First-principles data

gallium(III) nitride, point defect Mn_Ga, charge +2, spin 1, about C3v symmetry, nucleus: Ga with 4 N at 1.94 to 1.97 Å, 6.08 Å from the atom with the most spin, mean of 6 alike / PBEsol on HSE06 geometries / ⁶⁹Ga nuclear quadrupole coupling eQV_zz/h 6.45 MHz / Voronoi spin population of the atom 0.000 electrons